- β-Ga2O3 (C2/m), Se on O's site, charge +2, on the O site with 3 Ga at 1.84 to 1.94 Å, atom: Se with 1 O at 1.86 Å and 3 Ga at 2.35 to 2.68 Å, part of the defect: r²SCAN ΔSCF (remark: such values missed their lab check, which had only other elements) core-level Se 3d binding-energy shift (relative to Se on O's site at charge 0) 2.60 eV, initial-state part of the Se 3d shift (relative to Se on O's site at charge 0) 2.58 eV, final-state (screening) part of the Se 3d shift (relative to Se on O's site at charge 0) 0.02 eV
- a-HfO2-coated WSe2 monolayer, Se atom (bonded to 3 W at 2.51 to 2.52 Å; 3.1 Å from the defect's centre; 1.6 Å into the monolayer WSe2 from the interface) at an O dangling bond (backed by two Hf) with F in place of the O (charge 0; 1.4 Å into the amorphous HfO2 from the interface) in a stack: PBEsol ΔSCF on HSE06+D3(BJ) geometries (remark: atoms' shifts narrowly missed their lab check; one small model of the interface) core-level Se 3d binding-energy shift (relative to the same atom without the defect) -0.21 eV, initial-state part of the Se 3d shift (relative to the same atom without the defect) -0.19 eV, final-state (screening) part of the Se 3d shift (relative to the same atom without the defect) -0.02 eV